First-principles data

crystal & theory & remark & result \\
\hline
VNi2Ga contact on AlAs(001) & r2SCAN with HSE06 band edges & this method failed its lab check & Schottky barrier Φn 0.64 eV; Schottky barrier Φp 1.35 eV \\
monoclinic AlGa3N4(010) [wurtzite (11-20)] covered by orthorhombic AuSn4(001) & r2SCAN+rVV10 with HSE06 band edges & this method failed a lab check: a barrier's change between two metals on one substrate & Schottky barrier Φn 1.45 eV; Schottky barrier Φp 2.29 eV \\
NiSi contact on Si(100), with segregated Ba & r2SCAN with HSE06 band edges & this method failed its lab check & Schottky barrier Φn 0.35 eV; Schottky barrier Φp 0.77 eV \\
In0.375Al0.3125Ga0.3125As/AlxGa1−xAs (x = 0.9375) heterojunction on a (001) GaP0.5625Sb0.4375 substrate & HSE06 with spin–orbit coupling & - & CBO (Al0.9375Ga0.0625As − In0.375Al0.3125Ga0.3125As) 0.209 eV; VBO (In0.375Al0.3125Ga0.3125As − Al0.9375Ga0.0625As) 0.381 eV; calculated energy gap of In0.375Al0.3125Ga0.3125As 1.298 eV; calculated energy gap of Al0.9375Ga0.0625As 1.888 eV \\